Ge11Si (No. 157), Va_Ge⁰ (site 2 of 5), supercell of 72 atoms, under germanium-rich conditions by DFT (r2SCAN) → ΔE_f 2.67 eV
Y3Sc2InN6 (No. 8), La_Y (site 2 of 3), 1 out of 6 by hybrid DFT (HSE06) → theoretical maximum gap around the Fermi energy 1.621 eV, theoretical energy of the lowest unoccupied state relative to the highest occupied state 1.621 eV
C54-titanium disilicide, Mg_Ti, 25% Mg substitution by v2-sregTM (remark: doubtful: the average over energy may be far from the value at the Fermi level itself, and can even change the other way) → N(E) within ~0.4 eV of E_F 0.360 states/eV per atom
Ba6GaSb2 (No. 157) by DFT (r2SCAN) → cell length a 9.132 Å, c-axis length 5.270 Å
Ba3In2Ge4 (C2/m), As substituting for Ge (next to 3 In), 1 in 12 by optB88-vdW (remark: doubtful: it includes the strain energy of another functional's geometry) → ΔE_sub -0.59 eV
LaBiO3(10-11) surface (No. 148), 10.2 Å thick by DFT (r2SCAN) → surface energy σ 0.75 J/m^2
tetragonal Pt3Al (No. 127) by DFT (r2SCAN) → N(E) within ~0.4 eV of E_F 0.501 states/eV per atom
Mo3W3Al8 (Amm2) by MS-PBEl → N(E) within ~0.4 eV of E_F 0.649 states/eV per atom
CsCuSe (Cmcm), (100) surface, 10.9 Å film by hybrid DFT (HSE06) → average nearest-neighbor distance ⟨d_NN⟩ 2.671 Å, film thickness measured between the outermost atomic centers 8.674 Å, shortest interatomic distance d_min 2.274 Å
Mg8Ta3NbO18 (No. 143) by hybrid DFT (HSE06) → mixing energy relative to Mg4Ta2O9 and Mg4Nb2O9 in the P-3c1 structure -0.153 meV atom⁻¹
YCo2Ga2(100) surface (No. 139), 4.0 Å thick by hybrid DFT (HSE06) (remark: doubtful) → WF 3.88 eV
W2GeSi3 (No. 11), Va_W⁰ (next to 2 Ge and 8 Si), periodic cell with 24 atoms by DFT (r2SCAN) → average nearest-neighbor outward relaxation at the defect site -0.050 Å, largest displacement magnitude among host-lattice atoms 0.129 Å
BaCa2ZnSe4 (No. 63) by MACE-MPA-0 (machine-learned potential) → bulk elastic modulus 44 GPa
Sr5Ca2 (C2/c), (001) surface, 10.6 Å film by DFT (r2SCAN) → WF 2.57 eV
wolframite-type scandium orthoniobate by hybrid DFT (HSE06) → cell length a 4.807 Å, length of lattice vector b 5.678 Å, c-axis length 5.082 Å
PtPd9Ag2 (No. 123), Mg_Ag, 1 out of 4 by hybrid DFT (HSE06) → ΔE_sub -2.34 eV
wurtzite boron monophosphide(10-10) surface (No. 186), 11.0 Å thick by DFT-PBEsol → ionization potential 4.99 eV
Mg3Cd3SSe5 (No. 8), Hg_Cd (site 2 of 3), 1 out of 9 by DFT (r2SCAN) → theoretical maximum gap around the Fermi energy 1.899 eV, theoretical energy of the lowest unoccupied state relative to the highest occupied state 1.899 eV
Zn6S2Se3Te (No. 8), Sb_Se (site 2 of 3), 1 out of 9 by MS0 (remark: doubtful: it includes the strain energy of another functional's geometry) → ΔE_sub 2.56 eV
CuZnAs (P-3m1) by DFT (r2SCAN) → volume 16.9 Å^3/atom
Hf3AlC2 MAX phase (P63/mmc), neutral Hf vacancy (3-fold site), 36-atom cell by DFT (r2SCAN) → average nearest-neighbor outward relaxation at the defect site 0.163 Å, largest displacement magnitude among host-lattice atoms 0.688 Å
La2Pd3AuP4 (No. 115), P_Pd⁰ (4-fold site), periodic cell with 40 atoms by DFT (r2SCAN) → N(E) within ~0.4 eV of E_F 0.354 states/eV per atom
ZrMo2VS8 (Imm2), W substituting for Mo, 1 in 4 by DFT-PBEsol (remark: doubtful: it includes the strain energy of another functional's geometry) → ΔE_sub 0.01 eV
TiS2 (titanium disulphide) (No. 12), two-dimensional crystal, 4 ML by HSE06+D3(BJ) (remark: doubtful: this k-mesh is coarse for a metal) → E_vac − E_CBM 5.68 eV